D023 TiAl3: theory against experiment

Lattice constant c. Calculations give 16.67 Å with PBE, 16.52 Å with PBEsol and 16.54 Å with r2SCAN. Measurements give 8.591 Å (TiAl3 type, face-centred tetragonal cell) and 8.577 Å (tetragonal).

Lattice constant a. Calculations give 3.875 Å with r2SCAN, 3.896 Å with PBE and 3.865 Å with PBEsol. Measurements give 5.435 Å (TiAl3 type, face-centred tetragonal cell).